Computed values

With r2SCAN, we obtain for bromine-doped ZnTe (F-43m) with a dopant concentration of 5.6×10²⁰ atoms/cm³ (3.12% of the tellurium replaced) (periodic array of neutral dopants, at the undoped r2SCAN+rVV10 lattice, no spin-orbit coupling) (remark: the same calculation in HSE06 missed its lab check) a computed change in the band gap on doping (between the host-like band edges) of -0.140 eV.
Calculations on InGaZnO₄:Ta (R3m, 11.1% substitution on the Ga site, [Ta] = 1.4×10²¹ cm⁻³) (crystal with Ga and Zn in separate layers, periodic array of neutral dopants, at the undoped r2SCAN lattice, site symmetry m, no spin-orbit coupling) with LAK on r2SCAN geometries (remark: the same calculation in HSE06 missed its lab check; another form is close in energy, and other methods may prefer it) yield a computed change in the band gap on doping (between the host-like band edges) of 0.098 eV.
Calculations on silicon-doped BAs (F-43m) with a dopant concentration of 5.7×10²⁰ atoms/cm³ (1.56% of the boron replaced) (periodic array of neutral dopants, at the undoped r2SCAN lattice, no spin-orbit coupling) with HSE06 on r2SCAN geometries (remark: this method missed its lab check) yield a computed change in the band gap on doping (between the host-like band edges) of -0.061 eV.
With r2SCAN, we obtain for Cl-doped anatase TiO₂ (I41/amd) with 0.781% of the O sites substituted (4.6×10²⁰ cm⁻³) (periodic array of neutral dopants, at the undoped r2SCAN lattice, site symmetry m, no spin-orbit coupling) (remark: the same calculation in HSE06 missed its lab check; another form is close in energy, and other methods may prefer it) a computed change in the band gap on doping (between the host-like band edges) of 0.052 eV.
With TASK on r2SCAN geometries, we obtain for silicon-doped AlP (F-43m) with a dopant concentration of 3.8×10²⁰ atoms/cm³ (1.56% of the aluminum replaced) (periodic array of neutral dopants, at the undoped r2SCAN lattice, no spin-orbit coupling) (remark: the same calculation in HSE06 missed its lab check) a computed change in the band gap on doping (between the host-like band edges) of -0.048 eV.
Calculations on lead-doped SiGe (F-43m) with a dopant concentration of 3.7×10²⁰ atoms/cm³ (1.56% of the silicon replaced) (ordered alloy, periodic array of neutral dopants, at the undoped r2SCAN lattice, no spin-orbit coupling) with HSE06 on r2SCAN geometries (remark: this method missed its lab check) yield a computed change in the band gap on doping (between the host-like band edges) of -0.039 eV.
Calculations on 2H-MoS2 (P63/mmc) with Fe on 4.17% of the Mo sites (7.7×10²⁰ cm⁻³) (bulk layered crystal, periodic array of neutral dopants, at the undoped r2SCAN+rVV10 lattice, site symmetry mm2, no spin-orbit coupling) with LAK on r2SCAN+rVV10 geometries (remark: not checked against measurements; another form is close in energy, and other methods may prefer it; other states lie between the host-like edges) yield a computed change in the band gap on doping (between the host-like band edges) of 0.021 eV.
Calculations on GaAlAs2 (P-4m2) with Cd on 3.12% of the Al sites (3.4×10²⁰ cm⁻³) (ordered alloy, periodic array of neutral dopants, at the undoped r2SCAN lattice, no spin-orbit coupling) with LAK on r2SCAN geometries (remark: the same calculation in HSE06 missed its lab check) yield a computed change in the band gap on doping (between the host-like band edges) of -0.090 eV.
Calculations on 2H-WSe₂ (P63/mmc) with 6.25% of the Se atoms replaced by F (2.0×10²¹ cm⁻³) (bulk layered crystal, periodic array of neutral dopants, at the undoped r2SCAN+rVV10 lattice, site symmetry m, no spin-orbit coupling) with HSE06 on r2SCAN+rVV10 geometries (remark: not checked against measurements; another form is close in energy, and other methods may prefer it; other states lie between the host-like edges) yield a computed change in the band gap on doping (between the host-like band edges) of 0.070 eV and a computed gap between the doped cell's filled and empty bands (at the sampled k-points) of 1.088 eV.
Calculations on InGaZnO4 (R3m) with Mn on 11.1% of the In sites (1.4×10²¹ cm⁻³) (crystal with Ga and Zn in separate layers, periodic array of neutral dopants, at the undoped r2SCAN lattice, no spin-orbit coupling) with r2SCAN (remark: not checked against measurements; other states lie between the host-like edges) yield a computed change in the band gap on doping (between the host-like band edges) of 0.089 eV.
Calculations on GaSb (F-43m) with Be on 1.56% of the Ga sites (2.7×10²⁰ cm⁻³) (periodic array of neutral dopants, at the undoped r2SCAN+rVV10 lattice, no spin-orbit coupling) with TASK on r2SCAN geometries (remark: the same calculation in HSE06 missed its lab check) yield a computed change in the band gap on doping (between the host-like band edges) of 0.003 eV.
With LAK on r2SCAN geometries, we obtain for Zn2SnO4 (P4122) with Ge on 3.12% of the Zn sites (7.7×10²⁰ cm⁻³) (periodic array of neutral dopants, site beside 6 O, at the undoped r2SCAN lattice, site symmetry 2, no spin-orbit coupling) (remark: the same calculation in HSE06 missed its lab check; another form is close in energy, and other methods may prefer it) a computed change in the band gap on doping (between the host-like band edges) of -0.133 eV.
With r2SCAN, we obtain for crystalline GaSb (F-43m) containing 6.25 Te_Sb impurities per hundred Sb sites (1.1×10²¹ cm⁻³) (periodic array of neutral dopants, at the undoped r2SCAN+rVV10 lattice, no spin-orbit coupling) (remark: the same calculation in HSE06 missed its lab check) a computed change in the band gap on doping (between the host-like band edges) of -0.021 eV.
Calculations on nitrogen-doped InAs (F-43m) with a dopant concentration of 5.6×10²⁰ atoms/cm³ (3.12% of the arsenic replaced) (periodic array of neutral dopants, at the undoped r2SCAN+rVV10 lattice, no spin-orbit coupling) with r2SCAN (remark: the same calculation in HSE06 missed its lab check; the doped cell's gap is inverted; the doped cell is a semimetal) yield a computed change in the band gap on doping (between the host-like band edges) of -0.275 eV.